Simulation summary

Q: What does HSE give for substitutional Sb on the Ga site (Sb_Ga) in indium gallium zinc oxide InGaZnO4 (No. 10) (cation-ordered structure, total magnetic moment 0 μB for q = +2 and 1 μB for q = +1) (remark: one charge is never the lowest (negative U))?
A: The configuration coordinate displacement ΔQ for the +2/+1 transition is 3.22 amu^½ Å and the ΔR_max between charge states +2 and +1 is 0.20 Å.

Q: What does rev-vdW-DF2//r2SCAN+rVV10 give for Sn(NMe2)4 adsorbed on 4H-SiC(0001), with one H on each top Si atom (not dissociated, surface concentration 1.02E14 cm-2) (remark: not checked against measurements)?
A: The Ead (negative values indicate attraction to the surface) is -0.53 eV.

Task: estimate the r2SCAN ΔSCF on r2SCAN+rVV10 geometries result for a surface Al atom (bonded to 3 O, and to As of the adsorbate; 0.2 Å above the adsorbate-free surface's top heavy atom) beside intact adsorbed AsH3 on pristine (0001) facet of α-phase Al2O3 (coverage = 0.73/nm2) (remark: its lab check passed, but had no case like this; its calibration, in a metal, may not carry over).
Answer: Al 2p3/2 core-level binding energy (CLBE, from the surface's pre-adsorption vacuum level, aligned to one measured peak) 78.50 eV

Q: What does r2SCAN-D4/SMD//B3LYP-D4 with 12 explicit outer waters give for the aqueous equilibrium [GeCl3(OH)] + Cl⁻ + H⁺ ⇌ [GeCl4(H2O)] (remark: not checked against measurements, and ωB97M-V/SMD's mean absolute error on binding constants is 1.8 log units; a structure keeps a stray imaginary mode; a species often fell apart among outer waters)?
A: The log10 equilibrium constant (25 °C) is -6.7.

Q: What does ωB97M-V//ωB97X-D3(BJ) give for the gas-phase dissociative electron attachment e⁻ + BaO → Ba + O⁻ (remark: not checked against measurements)?
A: The thermochemical threshold Eth(0 K) is 4.07 eV.

Task: estimate the HSE06//r2SCAN+rVV10 result for the reaction OH(surface) + HF(g) → F(surface) + H2O(g) on hydroxylated m-HfO2(-111) (2.3 terminal and 2.3 bridging OH nm⁻²) after exchange of 1.5 OH nm⁻² for F (1.31 nm² slab cell) (remark: not checked against measurements).
Answer: mean energy change of the reaction on going from zero to this coverage -0.58 eV and mean reaction energy between 0.8 nm⁻² and this coverage -0.54 eV

Task: estimate the HISS result for H_i defect in amorphous In-Ga-Zn oxide, cation ratio In:Ga:Zn = 2:1:3 (mean across sites) (remark: a learned potential made the glass; not checked against measurements; some of its traps are shallow in r2SCAN, and may ionise in a larger cell).
Answer: reaction energy ΔE for converting the hydride to OH beside two trapped electrons in the -1 charge state -0.36 eV

Q: What does DD-r2SCAN give for H at an interstitial site (H_i) in BN (No. 216) (global-minimum configuration found for each charge state) (remark: not checked against measurements)?
A: The relaxation volume ΔV_rel of the 0 charge state is 5.1 Å³, the biaxial strain coefficient of the formation energy, (001) plane, tensile strain positive, charge state q = 0 is -206 meV/%, the strain derivative of the defect formation energy for uniaxial stress along [110] (tensile strain positive), charge state 0, minimum over defect orientations is -191 meV/% and the highest slope of formation energy vs. tensile strain among defect orientations, uniaxial stress along [110], charge 0 is -17 meV/%.